The band of the Si-O stretch of O bonded to Hf and Si (mixed with the Si-O stretch of OH bonded to Si; one mode per cell) at the reacting site before the step O-H* + O-Hf(C5H5)(NMe2)2* → (O)2Hf(C5H5)(NMe2)* + HNMe2 (earlier: HfCp(NMe2)3 binds at O-H and loses NMe2 as HNMe2) on amorphous SiO2 with 4.1 OH per nm² (1.5 nm² cell) was studied in rev-vdW-DF2 (remark: not checked against measurements; one small patch, and a learned potential made the glass), where its IIR per cell (E ⊥ surface) equals 41 km/mol.

Within r2SCAN+rVV10, the band of the bend of SiH bonded to three Si (2 modes per cell) at the reacting site after the step NH3(g) → NH2* + H* (at two bonded surface atoms (bare Si and bare Si)) on otherwise H-covered Si(110) (1.3 nm² cell) (remark: not checked against measurements; the product may have lower forms) is found to have an IIR per cell (E ⊥ surface) of 1.6 km/mol.

The band of the antisymmetric C-H stretch of CH2 bonded to C and N (mixed with the C-H stretch of CH3 bonded to N; one mode per cell) at the reacting site before the step N-Hf(NH2)(NEtMe)2* + NH3 → N-Hf(NH2)2(NEtMe)* + HNEtMe (earlier: Hf(NEtMe)4 binds at N-H and loses NEtMe as HNEtMe, then NH3 replaces the grafted group's NEtMe with NH2, releasing HNEtMe) on β-Si3N4(0001) with 6.0 NH2 and 6.0 NH per nm² (1.5 nm² cell) was studied in rev-vdW-DF2 (remark: not checked against measurements), where its IIR per cell (E ⊥ surface) equals 25 km/mol.